First-principles data

Ba2 Ce1 O4 (#74) was studied in DFT-r2SCAN, where its elastic shear modulus equals 22 GPa and its Young's modulus of elasticity equals 61 GPa.